1. C18H22CoN4O16 [P-1]: r2SCAN+rVV10 enthalpy of formation -0.37 eV atom⁻¹